DFT results

According to r²SCAN with HSE06 band edges, a Va_{Se} center in Ga5P3Se3 in Pmm2, orthorhombic (1b site (0, 0.5, 0.26)) has an emission width at 300 K (hole capture at charge -1) of 0.27 eV.

At the r²SCAN+rVV10 with HSE06 band edges level, Ni on Si's site in Si2SeS3 in Cm shows an emission width at 300 K (hole capture at charge -2) of 0.30 eV.

According to r²SCAN with HSE06 band edges, a Va_{Zr} center in Ca3HfZr2N6 in C2/m, monoclinic (remark: further charges may be stable) has an emission width at 300 K (hole capture at charge -4) of 0.37 eV.

According to r²SCAN with HSE06 band edges, N on O's site in La2Zn2O5 in Pnma (site 4c at 0.4 0.25 0.88) (remark: further charges may be stable) has an emission width at 300 K (electron capture at charge 0) of 0.53 eV.

At the r²SCAN with HSE06 band edges level, a Cl_{O} center in orthorhombic perovskite ScAlO3 (Wyckoff position 4c at (0.46, 0.25, 0.62)) (remark: further charges may be stable) shows an emission width at 300 K (hole capture at charge 0) of 0.62 eV.

According to r²SCAN with HSE06 band edges, an Al_{Si} center in Si5O(PO4)6 in R-3, rhombohedral (Wyckoff position 6c at (0, 0, 0.43)) (remark: further charges may be stable) has an emission width at 300 K (electron capture at charge 0) of 0.95 eV.

According to r²SCAN with HSE06 band edges, an O_{P} center in B6P in R-3m, rhombohedral has an emission width at 300 K (hole capture at charge -1) of 0.33 eV.

According to r²SCAN with HSE06 band edges, an O_{i} center in TiSn3O8 in Immm, orthorhombic (remark: further charges may be stable) has an emission width at 300 K (hole capture at charge -2) of 0.70 eV.

According to r²SCAN with HSE06 band edges, an Y_{Ti} center in α-Y2TiO5 has an emission width at 300 K (electron capture at charge 0) of 0.71 eV.

At the r²SCAN with HSE06 band edges level, a N_{O} center in clinopyroxene CaZnGe2O6 in C2/c, monoclinic (8f site, fractional coordinates 0.14, 0.03, 0.02) shows an emission width at 300 K (electron capture at charge 0) of 0.72 eV.

According to r²SCAN with HSE06 band edges, Be on Mg's site in MgBeO2 in Pna21 has an emission width at 300 K (electron capture at charge +1) of 0.96 eV.

According to r²SCAN with HSE06 band edges, a Va_{Sr} center in Sr4RhTaO8 in Cmmm, orthorhombic (4j, frac. coords. 0 0.15 0.5) (remark: further charges may be stable) has an emission width at 300 K (electron capture at charge -1) of 0.56 eV.